Computed values

Q: What does r2SCAN give for Co at the fcc Cu Σ7(111) twist grain boundary (one impurity atom per 1.16 nm²) (remark: this method missed its lab check)?
A: The lowest segregation energy, referenced to a substitutional site in bulk Cu (negative values favour segregation) is 0.00 eV.

Task: estimate the r2SCAN result for Zr at the Cu(111)/TaN(0001) coincidence interface with N-terminated WC-type TaN (1 solute per 0.66 nm², 4:3 surface unit cell match, twist angle 30°, TaN strain -0.6% and -0.6%) (remark: not checked against measurements; an idealized interface, with no sites tried inside the TaN; the two sides sheared, so it depends on the coverage).
Answer: lowest segregation energy, referenced to a substitutional site in bulk Cu (negative values favour segregation) -3.09 eV